PBE0-D3(BJ)//ωB97X-D3(BJ) gives the gas-phase oxidative addition Ir(acac)(cod) + N2H4 → Ir(acac)(NH2)2(cod) (acac: acetylacetonate, cod: 1,5-cyclooctadiene) (remark: the same calculation in ωB97M-V missed its lab check on transition metals' reaction enthalpies) a reaction enthalpy ΔH$_{r}$ (298 K) of -21.7 kJ/mol.